Compound; Symmetry; System; Method; Remark; Result
Hf2 Se4 Te2 Ti1; C2/m; 2D sheet, 1L; rVV10; -; density of states N(E) averaged over approximately E_F ± 0.2 eV 0.296 states/eV per atom
Hf1 S3 Sn1 Te1; P3m1; Se(S) center (site 2 of 3), 1/12 substitution; rVV10; doubtful; density of states N(E) averaged over approximately E_F ± 0.4 eV 0.382 states/eV per atom